According to r2SCAN meta-GGA, the Σ5 (210)[001] symmetric tilt grain boundary in fcc Ir (pulled along its normal at 0 K with the lateral lattice held, 30-site bicrystal 3.9 Å across at its narrowest with boundaries 13 Å apart, 450 eV cutoff, strain counted from the clean bicrystal's length) (remark: not fully relaxed) has a maximum void radius under 21% tensile strain, atomic radii not subtracted of 3.1 Å and a largest lateral slip between neighbouring atoms at 21% strain of 2.3 Å.

According to r2SCAN meta-GGA, the Σ7 (321)[-111] symmetric tilt grain boundary in bcc W (pulled along its normal at 0 K with the lateral lattice held, 60-site bicrystal 5.5 Å across at its narrowest with boundaries 13 Å apart, 520 eV cutoff, strain counted from the clean bicrystal's length) (remark: not fully relaxed) has a maximum void radius under 18% tensile strain, atomic radii not subtracted of 3.2 Å and a largest lateral slip between neighbouring atoms at 18% strain of 2.3 Å.